Calculated properties

Q: What does r2SCAN+rVV10 give for Fd-3m SrPd2(110) on F-43m GaAs(110)?
A: The minimum interfacial distance is 2.40 Å and the interfacial dipole is -0.82 eV.

Task: estimate the r2SCAN+rVV10 result for CuPd (110) on top of La$_2$O$_3$ (0001) (remark: this method failed a lab check: a work of adhesion's change between two substrates).
Answer: interfacial work of separation 1.24 J/m2, work of adhesion (limited to the metal's work of cohesion) 1.24 J/m2 and equilibrium wetting angle θ$_{eq}$ 111 deg

Q: What does HSE06 + spin-orbit coupling give for a MgS$_{0.25}$Se$_{0.6875}$Te$_{0.0625}$/InP heterostructure, (110) orientation, at the in-plane lattice constant of InP (remark: this method failed a lab check: barrier for electrons)?
A: The conduction-band edge of InP above that of MgS$_{0.25}$Se$_{0.6875}$Te$_{0.0625}$ is -0.724 eV.

Q: What does r2SCAN meta-GGA give for a Dy/Cd$_2$SeTe (001) Schottky junction?
A: The interface energy is -2.85 J/m2.